Computed values

Task: estimate the PBEsol result for CdPbSSe (R3m).
Answer: formation energy per atom -0.4 eV per atom

Task: estimate the HSE06 result for Co2NiSn (P4/mmm) (remark: doubtful: it relaxed to a cell whose proportions differ from the given one's by over 8%).
Answer: formation energy per atom -0.1 eV per atom

Task: estimate the PBEsol result for CdOsCl6 (R-3).
Answer: formation energy per atom -0.7 eV per atom

Q: What does AM05 give for Au4Sn (I4/m) (remark: doubtful: it includes the strain energy of another functional's geometry)?
A: The formation energy per atom is -0.1 eV per atom.

Q: What does PET-OMat-S (machine-learned potential) give for SrNi2Ga5 (Immm)?
A: The formation energy per atom is -0.4 eV per atom.

Q: What does r²SCAN give for Ga2SSe2 (C2/m)?
A: The formation energy per atom is -0.6 eV per atom.

Task: estimate the PBEsol result for LiCaBN2 (I-4m2).
Answer: formation energy per atom -1.0 eV per atom

Task: estimate the OFR2 result for Mg3PtAu2 (P4/mmm).
Answer: formation energy per atom -0.7 eV per atom

Task: estimate the PET-OMAD-S (machine-learned potential) result for ordered Pb2SnS1.5Se1.5 (Cm).
Answer: formation energy per atom -0.5 eV per atom

Q: What does PBEsol+D3(BJ) give for ordered Sn0.5Si0.5O2 (R3m) (remark: doubtful: it includes the strain energy of another functional's geometry)?
A: The formation energy per atom is -1.9 eV per atom.

Task: estimate the r²SCAN result for ordered Sn0.5Ge0.5Se0.5Te0.5 (R3m) (remark: doubtful: it includes the strain energy of another functional's geometry).
Answer: formation energy per atom -0.2 eV per atom

Task: estimate the HSE06 result for Ti6CoPt (I4/mmm) (remark: doubtful: it includes the strain energy of another functional's geometry).
Answer: formation energy per atom -0.3 eV per atom

Q: What does MS2 give for BeAg2PbS4 (I-42m) (remark: doubtful: it includes the strain energy of another functional's geometry)?
A: The formation energy per atom is -0.3 eV per atom.

Task: estimate the r²SCAN result for TiPtAl2 (P4/mmm).
Answer: formation energy per atom -0.8 eV per atom

Task: estimate the SevenNet-0 (machine-learned potential) result for Mg2ZrVN4 (P2/m).
Answer: formation energy per atom -1.1 eV per atom

Task: estimate the MACE-MPA-0 (machine-learned potential) result for Co3Pt2Ni3 (R-3m).
Answer: formation energy per atom 0.1 eV per atom